Crystal & Space group & Theory & Remark & Highest zone-center phonon [cm⁻¹] \\
\hline
Cu1 Pt4 Ti1 & No. 216 & MACE-MPA-0 (machine-learned potential) & without LO-TO splitting & 276 \\
Ag1 In4 & No. 88 & PET-OMat-S (machine-learned potential) & without LO-TO splitting & 121 \\
CaPdCl6 & R-3m & PET-OMat-S+D3(BJ) (machine-learned potential) & without LO-TO splitting & 325 \\
Na2 Se4 Sn1 Sr1 & No. 121 & PET-MAD-S 1.6 (machine-learned potential) & without LO-TO splitting & 231 \\